Computed values

[PBEsol on HSE06 geometries] GaN (gallium nitride), B_Ga–N_i complex, charge 0, spin 1/2, about Cs symmetry, nucleus: Ga with 4 N at 1.92 to 1.94 Å, 2.97 Å from the atom with the most spin: quadrupole coupling eQVzz/h of ⁶⁹Ga = 11.6 MHz, net spin on the atom (in its Voronoi cell) = 0.002 electrons
[DD-PBE0 on HSE06 geometries] β-Ga2O3 (C2/m), interstitial N, charge +2, spin 1/2, about C1 symmetry, nucleus: Ga with 3 O at 1.79 to 1.82 Å and 1 N at 1.98 Å, 1.98 Å from the atom with the most spin: quadrupole coupling eQVzz/h of ⁶⁹Ga = 58.3 MHz, net spin on the atom (in its Voronoi cell) = -0.001 electrons
[PBEsol on HSE06 geometries] InGaZnO4 (indium gallium zinc oxide) (P2/m, no. 10), Ga_i center, Ga and Zn ordered in rows, charge +2, spin 1/2, about Cs symmetry, nucleus: Ga with 4 O at 1.86 to 1.93 Å and 1 In at 2.47 Å, part of the defect, 2.47 Å from the atom with the most spin (remark: this charge is never the stable one): quadrupole coupling eQVzz/h of ⁶⁹Ga = -14.3 MHz, net spin on the atom (in its Voronoi cell) = 0.103 electrons